Computed values

r2SCAN+rVV10 gives the reaction Si2H6(g) → Si2H5* + H* (dissociative adsorption) at the two atoms of one dimer (bare Si and bare Si) on otherwise H-covered Si(001)-2×1 (2.36 nm² cell) (remark: not checked against measurements) a precursor-state adsorption energy before reaction (negative = bound) of -0.46 eV and a reaction energy relative to the separated reactants of -2.53 eV.
ωB97M-V//r2SCAN+rVV10 predicts that the etch step CH3F(g) → CH3 (on 1 O) + F (on 2 Hf) (CH3F breaking its C-F bond) on clean m-HfO2(001) (surface unit cell of 1.06 nm²) (remark: not checked against measurements; the surface is metastable, as it has a lower form) has an adsorption energy of the unreacted molecule (negative = exothermic) of -0.94 eV and a reaction energy from the separated reactants to the product of -2.81 eV.
HSE06-D3(BJ)//r2SCAN+rVV10 predicts that the etch step (*Ge)(*GeCl)(*Si)SiCl + Cl2(g) → (*Ge)(*GeCl)SiCl2 + *SiCl (Cl2 breaking the Si-Si back bond) on Si0.5Ge0.5(100)-(2×1) with one Cl per dimer atom (surface unit cell of 1.22 nm²) (remark: not checked against measurements; one random arrangement of the alloy) has an adsorption energy of the unreacted molecule (negative = exothermic) of -0.21 eV and a reaction energy from the separated reactants to the product of -1.73 eV.
r2SCAN+rVV10 gives the reaction O-H* + SiH4 → O-SiH3* + H2 (first ligand exchange) on amorphous SiO2 surface with an OH density of 4.1 nm⁻² (surface cell area 1.45 nm²) (remark: not checked against measurements; one patch of a glass that a learned potential made) a precursor-state adsorption energy before reaction (negative = bound) of -0.33 eV, a reaction energy from separated reactants to separated products of -0.83 eV, an energy of reaction from isolated reactants to isolated products, at the best site identified of -0.98 eV, an E(adsorbed products) − E(separated reactants), before desorption of -0.86 eV and an energy of desorption of the gaseous product of 0.03 eV.
r2SCAN+rVV10 predicts that the reaction N-Hf(NH2)2(NMe2)* + NH3 → N-Hf(NH2)3* + HNMe2 (co-reactant's ligand exchange; following N-H* + Hf(NMe2)4 → N-Hf(NMe2)3* + HNMe2 and then N-Hf(NMe2)3* + NH3 → N-Hf(NH2)(NMe2)2* + HNMe2 and then N-Hf(NH2)(NMe2)2* + NH3 → N-Hf(NH2)2(NMe2)* + HNMe2; the grafted Hf is bonded to one N, one NH and one NH2 of the surface) on β-Si3N4(0001) with 6.0 NH2 and 6.0 NH per nm² (1.50 nm² cell) (remark: not checked against measurements) has a precursor-state adsorption energy before reaction (negative = bound) of -0.73 eV, a reaction energy from separated reactants to separated products of 0.32 eV, an energy of reaction from isolated reactants to isolated products, at the best site identified of 0.15 eV, an E(adsorbed products) − E(separated reactants), before desorption of -0.49 eV and an energy of desorption of the gaseous product of 0.82 eV.
RPBE//r2SCAN+rVV10 gives the reaction O-H* + Zr(NEtMe)4 → O-Zr(NEtMe)3* + HNEtMe (first ligand exchange) on hydroxylated monoclinic ZrO2(-111) with 4.5×10¹⁴ cm⁻² bridging OH groups (surface cell area 1.33 nm²) (remark: not checked against measurements) a precursor-state adsorption energy before reaction (negative = bound) of 1.65 eV, a reaction energy from separated reactants to separated products of -0.16 eV, an energy of reaction from isolated reactants to isolated products, at the best site identified of -0.60 eV, an E(adsorbed products) − E(separated reactants), before desorption of 0.67 eV and an energy of desorption of the gaseous product of -0.83 eV.
HSE06-D3(BJ)//r2SCAN+rVV10 gives the reaction Al(CH3)3(g) → Al(CH3)2* + CH3* (dissociative adsorption; Al(CH3)2 goes to the N rest atom and CH3 to the Ga adatom) at an adatom and the nearest rest atom (bare Ga and bare N) on GaN (000-1) surface, 2×2, Ga adatoms, otherwise adsorbate-free (surface cell area 1.05 nm²) (remark: not checked against measurements) a precursor-state adsorption energy before reaction (negative = bound) of -3.17 eV and a reaction energy relative to the separated reactants of -4.20 eV.
r2SCAN+rVV10 gives the etch step CF4(g) → CF3 (on 1 Ru) + F (on 3 Ru) (CF4 breaking its C-F bond) on bare Ru(0001) (1.01 nm² cell) (remark: not checked against measurements) an adsorption energy of the unreacted molecule (negative = exothermic) of -0.24 eV and a reaction energy from the separated reactants to the product of -1.06 eV.
ωB97M-V//r2SCAN+rVV10 gives the reaction O-H* + Si(nPr)Cl3 → O-Si(nPr)Cl2* + HCl (first ligand exchange) on (0001)-oriented α-Al2O3 with a hydroxylated surface, 15.3 bridge-bonded OH per nm² (surface cell area 1.37 nm²) (remark: not checked against measurements) a precursor-state adsorption energy before reaction (negative = bound) of -0.74 eV, a reaction energy from separated reactants to separated products of -0.32 eV, an energy of reaction from isolated reactants to isolated products, at the best site identified of -0.58 eV, an E(adsorbed products) − E(separated reactants), before desorption of -0.70 eV and an energy of desorption of the gaseous product of 0.39 eV.
r2SCAN+rVV10 predicts that the reaction Si3H8(g) → SiH(SiH3)2* + H* (dissociative adsorption) at the two atoms of one dimer (bare Ge and bare Ge) on otherwise H-terminated Ge(001)-(2×1) (surface cell area 2.56 nm²) (remark: not checked against measurements) has a precursor-state adsorption energy before reaction (negative = bound) of -0.59 eV and a reaction energy relative to the separated reactants of -2.01 eV.
RPBE//r2SCAN+rVV10 gives the reaction SiMe3(NMe2) → SiMe3* + NMe2* (dissociative adsorption) on AlN(10-10) surface, no adsorbates or surface termination groups (surface cell area 0.93 nm²) (remark: not checked against measurements) a precursor-state adsorption energy before reaction (negative = bound) of -0.33 eV and a reaction energy relative to the separated reactants of -0.66 eV.
RPBE//r2SCAN+rVV10 predicts that the reaction O-GaEt2* + H2O → O-GaEt(OH)* + C2H6 (co-reactant's ligand exchange; following O-H* + GaEt3 → O-GaEt2* + C2H6; the grafted Ga is bonded to one O and one OH of the surface) on (010)-oriented β-Ga2O3 with a hydroxylated surface, 5.8 terminal and 5.8 bridge-bonded OH per nm² (surface cell area 1.37 nm²) (remark: not checked against measurements) has a precursor-state adsorption energy before reaction (negative = bound) of -0.15 eV, a reaction energy from separated reactants to separated products of -1.46 eV, an energy of reaction from isolated reactants to isolated products, at the best site identified of -1.89 eV, an E(adsorbed products) − E(separated reactants), before desorption of -1.30 eV and an energy of desorption of the gaseous product of -0.16 eV.